Formula  Symmetry  Case  Functional  Remark  Result
hexagonal GeO₂  -  H at an interstitial site next to a F-on-O substitution, charge 0, C1 symmetry, local vibrational mode: the 3rd highest of 3, a bend or wag of H across its bond to Ge, in a phonon gap  HSE06 at r2SCAN's lattice  its lab check passed, but had no case like this; may lie within the host's longitudinal optical band  ω_harm 649 cm⁻¹
bixbyite In2O3  Ia-3  W on In's site, C2-symmetric In site, charge +3  HSE06 (partly with r2SCAN force constants) + T-matrix  not checked against measurements; the defect's scattering is probably a little low; a charged defect's resonance can depend on the cell's size  first (lowest) phonon-scattering resonance frequency, from phase shifts, whether sharp or broad 2.5 THz
a-InGaZnO (In:Ga:Zn = 5:1:6)  -  In atom (bonded to 6 O; 3.82 Å from the defect) at interstitial H (charge -1; as H on metal; nearest metals Zn at 1.6 Å, In at 2.0 Å, In at 3.3 Å, In at 3.3 Å and Zn at 3.4 Å)  LAK on r2SCAN geometries  such values missed their lab check, which had only other elements; a learned potential made the glass; usually not the lowest form at this charge  C_Q(¹¹⁵In) 172 MHz
amorphous In-Ga-Zn oxide (In:Ga:Zn = 2:3:1)  -  O atom (of a hydroxyl; neighbours Zn at 2.08 Å (which has 5 O), In at 2.23 Å (6 O), In at 2.28 Å (7 O); H at 0.973 Å; 0.97 Å from the defect) at interstitial H (charge +1; as a hydroxyl; nearest metals Zn at 2.5 Å, In at 2.7 Å, Zn at 2.7 Å, In at 2.8 Å and Ga at 3.1 Å)  DFT-r2SCAN  not checked against measurements; a learned potential made the glass; includes a lasting rearrangement of the glass; without the cell's charged background, about 0.2 eV higher per unit of positive charge; with the core hole its sign may differ  ΔEB(O 1s, initial state) with respect to the pristine-film O average 0.54 eV; defect-induced initial-state shift in the O 1s binding energy of the same atom 0.95 eV
baddeleyite (ZrO₂)  -  Pd-on-Zr substitution, charge +1, spin 1/2, about C1 symmetry, nucleus: Zr with 7 O at 2.05 to 2.36 Å, 2.36 Å from the atom with the most spin  r2SCAN on HSE06 geometries  hardly checked against measurements for such a metal; a lower, rearranged state exists; the isotropic part lacks core polarization; in a test radical the isotropic part was over 25% off the all-electron value  ⁹¹Zr dipolar hyperfine term T (A∥ = a_iso + 2T) 0.42 MHz
clean Si0.5Ge0.5(001)-2×1, strained to the lattice of Si (−2.0%)  -  reaction PH3(g) → PH2* + H* (dissociative adsorption; PH2 goes to the Si atom and H to the Ge atom) at the two atoms of one dimer (bare Si and bare Ge), 2.36 nm² cell  RPBE//r2SCAN+rVV10  r2SCAN+rVV10 missed its lab check on barriers; one random arrangement of the alloy  barrier height referenced to the adsorbed state 0.87 eV; ΔE‡ measured from the infinitely separated reactants 0.23 eV; reverse activation energy 1.34 eV
step in which adsorbed NH₃ and adsorbed I react to give adsorbed NH₂ and adsorbed HI on Si/Ti-terminated Ti₅Si₃(0001)  -  -  harmonic transition-state theory on r2SCAN+rVV10//rev-vdW-DF2  the same calculation in rev-vdW-DF2 missed its lab check on barriers; run without spin, with rev-vdW-DF2's change with spin added; the program warned about an electronic state; the saddle has no imaginary mode on a rigid slab; the barrier may be too low, as DFT didn't follow the whole path; a much lower path may exist  log10 of the forward rate constant in s⁻¹ at 200 °C, per site at unit coverages -13.7; log10 of the forward rate constant in s⁻¹ at 300 °C, per site at unit coverages -9.1; log10 of the forward rate constant in s⁻¹ at 400 °C, per site at unit coverages -5.9; base-10 logarithm of the per-site reverse rate constant in s⁻¹ at 300 °C and unit coverages 6.1
surface reaction SiH₂Cl₂_ad → SiHCl₂_ad + H_ad on Si-terminated TaSi₂(101̄2) in the presence of 6.5 coadsorbed I per nm²  -  1.53 nm² cell  RPBE//rev-vdW-DF2  the surface itself rearranges; the layer rearranges into a higher form than its reference, and a lower one may exist; an adsorbed state may be short-lived; the barrier may be too high, as the path starts above the reactants' lowest state; the search may have missed a lower arrangement of the layer  reverse barrier referenced to the products adsorbed separately 2.22 eV
monoclinic ZnGaInO₄  #10  oxygen divacancy, Ga and Zn ordered in rows, charge +1, spin 1/2, on the O site with 3 In and 1 Zn at a mean 2.12 Å and the O site with 3 In and 1 Zn at a mean 2.12 Å, about C2h symmetry, nucleus: O with 1 Ga at 1.95 Å and 3 In at 2.18 to 2.26 Å, 2.18 Å from the atom with the most spin, mean of 4 alike  DFT-HSE06  this charge is never the stable one  ¹⁷O A-tensor eigenvalue of smallest magnitude -15.9 MHz; oxygen-17 hyperfine interaction tensor eigenvalue with the middle absolute value -17.2 MHz; largest-magnitude principal value of the ¹⁷O hyperfine tensor -30.3 MHz; core spin-polarisation contribution to A_iso(¹⁷O) 2.88 MHz
4H-SiC  -  Gd-on-C substitution, 4H polytype, quasi-cubic (k) C site, charge +2, 1 unpaired electron, Gd relaxed off the site, no free-carrier scattering, 1e20 defects/cm³, averaged over directions  r2SCAN + T-matrix and Boltzmann transport  this method missed its lab check on dopants that give free carriers; the defect's scattering is probably a little low; leaves out scattering by the defect's spin or reorientation; may not be converged in the phonon mesh  lattice thermal conductivity κL at 300 K for a boundary mean free path of 20 nm 19.6 W/m·K; lattice thermal conductivity κL at 300 K for a boundary mean free path of 100 nm 34.0 W/m·K; lattice thermal conductivity κL at 300 K for a boundary mean free path of 1000 nm 47.9 W/m·K
diamond (Fd-3m) with B on 0.781% of the C sites (1.4×10²¹ cm⁻³)  -  periodic array of neutral dopants, at the undoped r2SCAN lattice, no spin-orbit coupling  TASK on r2SCAN geometries  not checked against measurements  theoretical forbidden energy gap of the dopant-free host 4.302 eV
α-cristobalite SiO2(101) with 4.9 single silanols per nm²  -  band of the torsion of OH bonded to Si (one mode per cell) at the reacting site before the step O-HfBr3* + H2S → O-HfBr2(SH)* + HBr (earlier: HfBr4 binds at O-H and loses Br as HBr), 1.6 nm² cell  DFT-PBEsol  not checked against measurements  absolute IR intensity A per cell (E-field perpendicular to the surface) 1.8 km/mol
cyclo[CCCHCHCH] adsorbed on Al-terminated D023-ZrAl3(110)  -  -  rev-vdW-DF2  -  d_min(C–Al), adsorbate C to surface Al 2.02 Å; d_min(C–Zr), adsorbate C to surface Zr 2.50 Å; longest C–C bond in the adsorbed species 1.47 Å; r_max(C–H), adsorbate-internal bonds 1.10 Å
(0001) face of wurtzite-structure ZnO after hydroxylation, carrying 5.6 OH bridges per nm²  -  P atom (bonded to 3 H, and to Zn of the surface) of intact adsorbed PH3, coverage 0.92 per nm²  PBEsol ΔSCF on r2SCAN+rVV10 geometries  its lab check passed, but had no case like this; the slab has an unscreened polarization field; the slab's own field lowers the top's lines by roughly 0.2 eV against the substrate's; a bond of the surface opens  binding energy Eb of the phosphorus 2p3/2 level with respect to the vacuum level of the surface without adsorbates (calibrated to one measured line) 135.07 eV
a-InGaZnO (In:Ga:Zn = 1:3:2)  -  In atom (bonded to 5 O; 3.95 Å from the defect) at an O vacancy (charge 0; the missing O was bonded to 2 Ga and 1 Zn; nearest metals Ga at 1.5 Å, Ga at 1.5 Å, Zn at 2.0 Å, Ga at 2.9 Å and Zn at 3.5 Å)  LAK on r2SCAN geometries  such values missed their lab check, which had only other elements; a learned potential made the glass  C_Q(¹¹⁵In) 268 MHz
pre-reaction complex of the gas-phase insertion MoBr₄ + SiCl₂ → Mo(SiBrCl₂)Br₃  -  triplet  PW6B95-D3(BJ)//ωB97X-D3(BJ)  not checked against measurements  298 K enthalpy referenced to the isolated reactants -37.6 kJ/mol